r2SCAN+D3(BJ) run on In2GaP2Sb (Imm2, no. 44) finished: V/N = 26.2 Å³ per atom
rev-vdW-DF2 run on Os2O2Br3Cl (C2, no. 5) (remark: doubtful) finished: near-Fermi-level density of states (DOS, window half-width ≈ 0.4 eV) = 0.280 states/eV per atom
r2SCAN meta-GGA run on Y5N (R-3m, no. 166) finished: V/N = 26.9 Å³ per atom
BLYP run on Nb5Se4(110) slab (I4/m, no. 87), film 20.9 angstroms in thickness finished: near-Fermi-level density of states (DOS, window half-width ≈ 0.2 eV) = 0.514 states/eV per atom
MACE-MPA-0 (machine-learned potential) run on Ti3Cu4Ge2 (P-62m, no. 189) finished: V/N = 14.3 Å³ per atom
GGA-PBEsol run on Y3Fe4Ga4 (I-43m) finished: net magnetic moment μ = 0.35 μB/atom
GGA-PBEsol run on SrO2(100) slab (Immm, no. 71), film 18.9 angstroms in thickness finished: calculated bandgap energy = 1.66 eV
r2SCAN+SOC run on CsK2CdF5 (Immm, no. 71) (remark: doubtful: it includes the strain energy of another functional's geometry) finished: heat of formation = -2.81 eV atom⁻¹
GGA-PBEsol run on Zr2Sn2FeCo (P4212, no. 90) finished: lattice constant a = 6.532 Å, lattice parameter c = 4.877 Å, crystal density = 8.533 g/cm³, nearest-neighbor distance averaged over all atoms = 2.566 Å, mean shortest distance from Co to any other atom = 2.241 Å
r2SCAN meta-GGA run on In5P2Sb3 (Immm), (010) surface, 11.5 Å film finished: nearest-neighbor distance averaged over all atoms = 2.739 Å, slab thickness between the outermost nuclei = 10.99 Å, min. internuclear distance = 2.599 Å
HSE06+D3(BJ) run on ZnP2O4H4 (Pmma, no. 51), neutral zinc vacancy, 44-atom cell, μi = μi(pure element) (remark: doubtful: it includes the strain energy of another functional's geometry) finished: ΔEf = 7.85 eV
WC run on wurtz-stannite Cu2CdSiS4, niobium-on-silicon substitution, 1/4 substitution finished: total magnetic moment per cell = 0.999 μ_B, maximum local spin moment = 0.573 μ_B
mBEEF run on ScAuOSe (P21, no. 4), cadmium-on-gold substitution (6-fold site), 1/8 substitution (remark: doubtful) finished: calculated width of the largest electronic gap close to EF = 0.481 eV
SCAN+rVV10 run on PtPd6Au2 (C2/m) finished: near-Fermi-level density of states (DOS, window half-width ≈ 0.2 eV) = 1.446 states/eV per atom
HSE12 run on Sc5RhGa4(101) slab (P4/mmm, no. 123), film 12.9 angstroms in thickness finished: E_vac − EF = 3.39 eV
GGA-PBEsol run on CdZn2STe2 (I-4m2), (100) surface, 8.4 Å film finished: EA = 3.98 eV
r2SCAN+D3(BJ) run on MgYPd2 (P4/mmm), (110) surface, 7.1 Å film finished: specific surface energy = 1.35 J m⁻²
r2SCAN meta-GGA run on Pd4Ag3, (101) film, about 8 Å thick ({771} on the underlying cubic axes), with Zn for the outermost Ag finished: E_vac − EF = 4.51 eV
r2SCAN meta-GGA run on WNi2Si3 (Pmc21, no. 26) finished: heat of formation = -0.37 eV atom⁻¹
DFT-LDA run on BaGeAs2(110) slab (I-42d, no. 122), film 15.8 angstroms in thickness (remark: doubtful: it includes the strain energy of another functional's geometry) finished: specific surface energy = 0.54 J m⁻²
GGA-PBEsol run on hexagonal Gd2O3(11-20) slab (P-3m1, no. 164), film 7.4 angstroms in thickness finished: net magnetic moment μ = 2.80 μB/atom
HSE06 hybrid DFT run on Cr2Ti3NbN6 (P3m1, no. 156), neutral interstitial oxygen, 48-site supercell finished: near-Fermi-level density of states (DOS, window half-width ≈ 0.4 eV) = 0.230 states/eV per atom, spin polarisation near the Fermi level = -9.42 %, total magnetic moment per cell = 20.49 μ_B, maximum local spin moment = 2.529 μ_B
r2SCAN+rVV10 run on 6R-TaSe2, manganese-on-tantalum substitution (site 2 of 2), 1/8 substitution finished: near-Fermi-level density of states (DOS, window half-width ≈ 0.4 eV) = 0.413 states/eV per atom, spin polarisation near the Fermi level = -11.45 %, total magnetic moment per cell = 2.864 μ_B, maximum local spin moment = 3.637 μ_B
SevenNet-l3i5 (machine-learned potential) run on Y6MgZn3Ga2 (Cm, no. 8) finished: V/N = 23.5 Å³ per atom